DFT results

HSE06 with r²SCAN's spin-orbit shift gives monolayer SnO stacked on monolayer MoO3 (remark: unreliable, as it has next to no gap) a calculated energy gap of MoO3 of 3.04 eV and a calculated energy gap of SnO of 3.96 eV. r²SCAN+rVV10 with HSE06 band edges gives F-43m SiGe(110) on R-3m KErTe2(10-14) (remark: 4f levels left out) a barrier height for holes going from SiGe to KErTe2 of 0.606 eV and a barrier height for electrons going from KErTe2 to SiGe of -0.0324 eV. r2SCAN meta-GGA gives the Ga2AsSb(001)/Ag interface an interfacial energy per unit area (γ_int) of 0.645 J m⁻². r²SCAN+rVV10 gives P63/mmc Ru(10-11) on Pnma NiSi(111), fit 2 a work of separation of 4.95 J m⁻², a d_min (film–substrate) of 2.31 angstrom and a Φ(Ru) − Φ(NiSi) of 0.251 eV. r²SCAN+rVV10 with HSE06 band edges predicts that the Ag2GeS3(010) [Cmc21]/MgF2(110) [P42/mnm] heterointerface has a barrier height for holes going from Ag2GeS3 to MgF2 of 4.95 eV and a barrier height for electrons going from MgF2 to Ag2GeS3 of -3.06 eV. r²SCAN+rVV10 predicts that the Cu3TaS4(110) [P-43m]/Si(110) [Fd-3m] interface, coincidence cell 2 has a work of separation of 1.16 J m⁻², a d_min (film–substrate) of 2.23 angstrom and an interface dipole of -0.688 eV. When CuAl (C2/m) is measured, the formation enthalpy is -39.9 kJ/mol (η2). r2SCAN meta-GGA predicts that η2-CuAl has a formation energy per atom of -0.2 eV/atom. r²SCAN+rVV10 with HSE06 band edges gives the Y2Ge2O7(100) [P43212]/BeS(111)B [F-43m] heterointerface, coincidence cell 2 a barrier height for holes going from Y2Ge2O7 to BeS of -2.56 eV and a barrier height for electrons going from BeS to Y2Ge2O7 of -0.810 eV. a dielectric-dependent hybrid with spin–orbit coupling gives the junction between β-(InxGa1−x)2O3 (x = 0.125) and β-AlGaO3 on β-Al0.25Ga1.75O3(010) a barrier height for electrons going from β-In0.25Ga1.75O3 to β-AlGaO3 of 1.35 eV, a calculated energy gap of β-In0.25Ga1.75O3 of 4.88 eV and a calculated energy gap of β-AlGaO3 of 6.19 eV. r²SCAN+rVV10 with HSE06 band edges gives GeTe(100) [Fm-3m] with a Zr5Te6(10-11) [P-3m1] overlayer (remark: this method failed a lab check: a barrier's change between two metals on one substrate) an n-type Schottky barrier of 0.190 eV and a p-type Schottky barrier of 0.0911 eV. r²SCAN+rVV10 with HSE06 band edges gives Fm-3m BaF2(111) on R-3m RbPrSe2(0001) (remark: 4f levels left out) a barrier height for holes going from BaF2 to RbPrSe2 of -5.57 eV and a barrier height for electrons going from RbPrSe2 to BaF2 of 0.755 eV. r²SCAN+rVV10 predicts that monolayer phosphorene on Ti(0001) (remark: the sheet didn't stay whole) has an unrelaxed interfacial cleavage energy of 5.61 J m⁻², an interlayer distance of 1.74 angstrom, a contact work function of 4.57 eV and a vacuum level shift on adding the 2D layer of -0.116 eV.